DFT results

We ran r²SCAN on CuTi2Se4 (Fd-3m) (remark: metallic, and in good metals electrons carry most of the heat) and found that its Pugh's ductility index (B/G) is 2.60, its P-wave velocity V_P is 4.79 km/s, its shear sound velocity is 2.42 km/s, its average sound velocity is 2.71 km/s, its θ_D is 293 K and its minimum lattice thermal conductivity κ_min is 0.71 W/mK.